DFT results

r²SCAN predicts that trigonal Ta1 Zr2 (P-3m1, no. 164) has a formation energy of 0.2 eV atom⁻¹. r2SCAN+rVV10 predicts that the (0001) surface plane of trigonal Ge11 Hf2 O30 Pb2 (P-31m, no. 162) (against: GaN) (remark: about 1.6 eV less on a face of like energy) has an ionization potential (semilocal DFT) of 9.85 eV and a depth of the conduction band minimum below the vacuum level in semilocal DFT of 8.26 eV. HSE predicts that cubic Ra1 Te1 (Pm-3m, no. 221) has a calculated bandgap energy of 1.8 eV. the study of a defect (r2SCAN, against HSE06's band edges) gives silver in an interstitial position (Ag_i) in cubic Al2 Be1 O4 (Fd-3m, no. 227) a formation energy of the defect with the Fermi level at mid-gap, under growth conditions that favour it of 7.72 eV and a formation energy of interstitial Ag at mid-gap, referenced to elemental Ag of 7.72 eV. r²SCAN gives tetragonal Ba2 O5 Rb1 V1 (I4/mcm, no. 140) a shear modulus of 31 GPa and a Young's modulus of 78 GPa. r²SCAN predicts that hexagonal La3 N1 Sn1 (P63/mmc, no. 194) (remark: the magnetic order is undecided) has a largest local moment of 0.06 μB, a spontaneous magnetization of 0.03 T and a spin polarization ratio at the Fermi energy (absolute value) of 4 %. HSE gives monoclinic Li2 N3 Si1 Y1 (C2/m, no. 12) a calculated bandgap energy of 2.7 eV. r²SCAN predicts that InAlSe2 (C2/c) has a shear modulus of 7 GPa and a Young's modulus of 18 GPa.